First-principles data

Calculations on a Zr substitutional on Ta in rhombohedral TiTaC$_2$ (titanium tantalum carbide) (R$\bar{3}$m, rhombohedral) (substituted fraction x = 1/7) with DFT (PBEsol) yield a near-Fermi-level density of states (DOS, window half-width ≈ 0.4 eV) of 0.279 states/eV per atom. When bulk WS2 (3R, R3m) is measured, the smallest direct gap is 2.06 eV (77 K, A exciton transition energy, exciton binding not added). Calculations on a sheet of 3R-WS2 (R3m) (1 layer) with DFT (PBEsol) yield a calculated minimum direct band gap of 1.974 eV. Calculations on monoclinic SnGeO$_4$(010) (P2$_1$/c, monoclinic) (slab thickness = 7.5 Å) with PBE0@PBE yield an EA of 6.00 eV. With DFT (PBEsol), we obtain for a neutral Pt-on-Co antisite in tetragonal Co-Pt-Ni compound CoPtNi (I4mm, tetragonal) (27-atom supercell) a near-Fermi-level density of states (DOS, window half-width ≈ 0.4 eV) of 1.181 states/eV per atom, a spin polarization P close to the Fermi level of -54.54 %, a M$_{tot}$ per cell of 23.86 μB and a maximum atom-resolved spin moment of 1.835 μB. In experiments on bulk ZrSiO4 (phase not stated), the band gap is 6.5 eV. Calculations on the (001) face of reidite (ZrSiO$_4$) (slab thickness = 5.2 Å) with HSE06@PBE yield a calculated energy gap of 6.25 eV. With DFT-LDA, we obtain for a neutral missing N atom (next to 3 Al and 1 Ga) in trigonal InGaAlN$_3$ (indium gallium aluminum nitride) (P3m1, trigonal) (36-atom supercell) a calculated maximum gap around the Fermi energy of 0.860 eV and a calculated ε(lowest unoccupied) − ε(highest occupied) of 0.000 eV. Calculations on monoclinic Fe-Ni compound Fe$_4$Ni(100) (C2/m, monoclinic) (slab thickness = 17.5 Å) with DFT (PBE) yield a work function of 4.09 eV. With DFT (PBEsol), we obtain for CrB-type SrSi(001) (Cmcm, orthorhombic) (slab thickness = 8.1 Å) a near-Fermi-level density of states (DOS, window half-width ≈ 0.2 eV) of 0.655 states/eV per atom. With PBE+D3(BJ), we obtain for a neutral missing Mg atom in CdI2-type MgBr$_2$ (P$\bar{3}$m1, trigonal) (biaxially strained by -0.5% in the (0001) plane, cell of 27 atoms) an average outward displacement of the defect's nearest neighbors of 0.044 Å and a maximum host-atom displacement of 0.046 Å. With HSEsol, we obtain for the (100) surface of TaAs (I41md) (3.4 Å film) a calculated minimum direct band gap of 0.466 eV. With PET-MAD-S 1.6+D3(BJ) (machine-learned potential), we obtain for Zn2GeSiN4 (Pc) a B$_0$ of 195 GPa. With DFT (PBEsol), we obtain for the (110) face of beta-brass (CuZn) (slab thickness = 10.5 Å) a near-Fermi-level density of states (DOS, window half-width ≈ 0.2 eV) of 0.305 states/eV per atom. Calculations on a neutral Cu-on-Zn antisite in tetragonal Ni-Cu-Zn compound NiCu$_2$Zn (P4/mmm, tetragonal) (32-atom supercell at -1.6% equibiaxial strain parallel to (001), pure elements as reservoirs) with PET-OMAD-S (machine-learned potential) yield a defect formation energy of 0.58 eV. With DFT-LDA, we obtain for a neutral missing Ge atom (site 4 of 6) in trigonal Ge$_2$SeTe (P3m1, trigonal) (36-atom cell, μ$_i$ = μ$_i$(pure element)) (remark: doubtful: it includes the strain energy of another functional's geometry) a defect formation energy of 0.66 eV. Calculations on gamma′-Cu$_3$Al(100) (slab thickness = 6.4 Å) with DFT (PBE) yield an average distance from each atom to its closest neighbor of 2.593 Å, a film thickness t from the outermost nuclear positions of 4.389 Å and a shortest interatomic distance of 2.575 Å. With r2SCAN meta-GGA, we obtain for rhombohedral YInAlGaO$_6$ (R3, rhombohedral) a v$_t$ (polycrystal) of 3.822 km/s and a Θ$_D$ (elastic) of 575.8 K.